Computed values

At the r²SCAN level, WNiIr₂ intermetallic [Pmmm, no. 47] shows a W atomic magnetic moment μ(W) of -0.03 μ_B, a Ni atomic magnetic moment μ(Ni) of 0.37 μ_B and an Ir atomic magnetic moment μ(Ir) of 0.07 μ_B.